Simulation summary

formula; system; functional; remark; ¹⁷O quadrupolar coupling constant C_Q [MHz]
amorphous-phase InGaZnO4; "O atom (bonded to 2 In, 1 Ga and 1 Zn; 2.97 Å from the defect) at an O vacancy holding one H (charge -1; as H on metal; the missing O was bonded to 3 In; nearest metals In at 1.9 Å, In at 2.0 Å, In at 2.2 Å, Zn at 3.0 Å and In at 3.1 Å)"; HSE06 on r²SCAN geometries; "such values missed their lab check; a learned potential made the glass; it may ionize in a larger cell; metals trap two of the electrons, and in HSE06 such forms are almost never as stable as charge +1"; 2.95